Simulation summary

- Yb$_2$FeS$_4$ thiospinel: r2SCAN meta-GGA ρ 5.53 g/cm³
- Rh1 Sn1 Sr4 (C2/c, monoclinic): r2SCAN meta-GGA ρ 4.38 g/cm³